α-cristobalite SiO2(101) with 4.9 single silanols per nm², reaction O-Ni(dmamp)* + H2O → O-Ni(OH)* + Hdmamp (co-reactant's ligand exchange; following O-H* + Ni(dmamp)2 → O-Ni(dmamp)* + Hdmamp; the grafted Ni is bonded to one O and one OH of the surface; dmamp = 1-dimethylamino-2-methyl-2-propoxo), 1.63 nm² cell / r²SCAN+rVV10 (remark: its electronic state is in doubt; the reference surface isn't in its lowest form; the reference surface relaxed to a lower form) / zero-point correction to the transition-state energy (relative to the separated reactants) 0.02 eV / zero-point correction to the adsorption energy before reaction 0.14 eV / zero-point correction to the reaction energy (from the separated reactants to the separated products) 0.09 eV